DFT results

Formula  Symmetry  Case  Functional  Calculated band-gap energy [eV]  measured
UFe2Si2  I4/mmm  (100) surface, 3.9 Å film  PBEsol+SOC  0.00  bulk UFe2Si2 (ThCr2Si2 type, I4/mmm): band gap 0 eV (a metal, no gap)
Au2CuSc3 (101) surface  P4/mmm  12.6 Å thick film  HSE12  0.00  -
GeHfNi (010) surface  Pnma  9.6 Å thick film  r2SCAN  0.00  -
HfNb11  Cmmm  -  AM05  0.00  -